Computed values

crystal & system & method & remark & quadrupole coupling C_Q of ⁷¹Ga [MHz] \\
\hline
a-InGaZnO$_{4}$ obtained at a quenching rate of 3 K ps⁻¹ & Ga atom (bonded to 4 O; 3.44 Å from the defect) at an O vacancy (charge 0; the missing O was bonded to 2 In and 1 Ga; nearest metals Ga at 1.5 Å, In at 1.8 Å, In at 2.4 Å, Zn at 3.2 Å and Zn at 3.2 Å) & LAK on r²SCAN geometries & such values missed their lab check; a learned potential made the glass; the sign means little, as η is near 1 & 15.3 \\